Calculated properties

amorphous HfO2 with 6.7 OH per nm², S atom (bonded to 4 F) of intact adsorbed SF4, coverage 0.84 per nm² by HSE06 ΔSCF on r2SCAN+rVV10 geometries (remark: its lab check passed, but had no case like this; one small patch, and a learned potential made the glass; less sure, as electrons probably drifted into a level that the hole pulls down; functionals disagree widely) -> core-level S 2p3/2 binding energy (from the vacuum level of the adsorbate-free surface, calibrated to one measured line) 175.62 eV